Compound  Symmetry  Functional  Remark  Result
Li2TeO4  Cmcm  PBE+D3(BJ)  doubtful  hole conductivity effective mass (directional harmonic mean) 2.263 m₀
Mg2SnSiN4  Pc  DFT-PBEsol  -  formation energy per atom -0.8 eV/atom